DFT-LDA predicts that V5Ru (Cmmm) (-0.75% biaxial strain in the (100) plane) has an electronic density of states near the Fermi level (within about 0.2 eV) of 0.937 states/eV per atom. DFT-LDA predicts that hexagonal AlAgY (P-62m) has an electronic density of states near the Fermi level (within about 0.2 eV) of 0.618 states/eV per atom.